Calculated properties

MgZrIrTl (F-43m) | r2SCAN+rVV10 | volume 18.2 Å³/atom